DFT results

rhombohedral Fe₆Co (0001) surface (R3̄m), d_slab = 5.7 Å; PBEsol+SOC; theoretical bandgap 0.00 eV
Mg3Ru (I4/mmm), (100) surface, 6.1 Å film; HSE06; theoretical bandgap 0.00 eV
ramsdellite titanium dioxide (Pnma); revPBE0; theoretical bandgap 4.86 eV; vs expt.: TiO2 (anatase, I41/amd): band gap = 3.2 eV (bulk value)
hexagonal VS (vanadium monosulfide) (P6̄m2), (112̄0) surface plane, d_slab = 9.3 Å; LDA; theoretical bandgap 0.00 eV
tetragonal KLiCrO₄ (100) surface (I4̄), d_slab = 13.8 Å; HSE12s; theoretical bandgap 4.65 eV
monoclinic CuNiO₂ (100) surface (C2/m), d_slab = 9.7 Å; HSE06 (remark: doubtful); theoretical bandgap 2.73 eV; vs expt.: CuNiO2 (phase not stated): band gap = 2.4 eV (sol-gel film on p-Si)
trigonal PbMn₂Cl₆ (112̄0) surface (P3̄1m), d_slab = 9.7 Å; HISS; theoretical bandgap 4.65 eV
tetragonal RuAl₃ (P4₂/mnm); TM; theoretical bandgap 0.00 eV
trigonal InGaSeTe (P3m1), sheet, 2L; HSE06+D3; theoretical bandgap 0.94 eV
ZrTi2Nb6 (C2/m), (010) surface, 6.9 Å film; HSE06; theoretical bandgap 0.00 eV
monoclinic Nb₂O₂F₃ (C2/c); r²SCAN+rVV10; theoretical bandgap 0.00 eV
tetragonal AgIn₂AsSe₂ (I4̄m2); HSE06; theoretical bandgap 0.57 eV
tetragonal Pt₄GaSn (P4/mmm); HSE03; theoretical bandgap 0.00 eV
PdNi2Sn4 (R-3m), (10-11) surface, 10.6 Å film; HSE06; theoretical bandgap 0.00 eV
Sr2CaO3 (P-3m1), (10-10) surface, 6.1 Å film; PBEsol; theoretical bandgap 1.23 eV
Pd₂AsTe, (11-20) film, t ≈ 8 Å, outermost Te atoms replaced with S; LDA; theoretical bandgap 0.00 eV